DFT results

| compound | space group | system | method | transition level above valence band (+1/-1) [eV] | transition level below conduction band (+1/-1) [eV] |
|---|---|---|---|---|---|
| LaZnSbO | P4/nmm | vacancy on the Sb sublattice (V<sub>Sb</sub>) | r²SCAN with HSE06 band edges | 0.47 | 0.11 |